Simulation summary

6-fold site of α-AlF3(01-12), reaction Al(py)* + pyridine(g) → Al(py)2* (py = pyridine) at a top Al atom (originally bonded to 6 F), simulation cell with a 1.92 nm² cross-section parallel to the surface / ωB97M-V//r²SCAN+rVV10 (remark: not checked against measurements; a state may be metastable) / reaction energy of the ligand's uptake: -0.37 eV
GaF3(01-12), fivefold site, reaction GaBr* + F* + SiBr4(g) → GaBr2* + SiFBr3(g) at a top Ga atom (originally bonded to 5 F), simulation cell with a 2.01 nm² cross-section parallel to the surface / HSE06-D3(BJ)//r²SCAN+rVV10 (remark: not checked against measurements; a state may be metastable) / reaction energy of the ligand's uptake: -0.29 eV
(001)-oriented SnF4 surface, reaction Sn(C2H5)* + F* + C2H6(g) → Sn(C2H5)2* + HF(g) at a top Sn atom (originally bonded to 6 F), simulation cell with a 1.65 nm² cross-section parallel to the surface / rev-vdW-DF2//r²SCAN+rVV10 (remark: not checked against measurements; a state may be metastable) / reaction energy of the ligand's uptake: 1.75 eV
(110)-oriented MgF2 surface, reaction Mg(SCH3)* + F* + CH3SH(g) → Mg(SCH3)2* + HF(g) at a top Mg atom (originally bonded to 5 F), simulation cell with a 1.58 nm² cross-section parallel to the surface / HSE06-D3(BJ)//r²SCAN+rVV10 (remark: not checked against measurements; a state may be metastable) / reaction energy of the ligand's uptake: 1.19 eV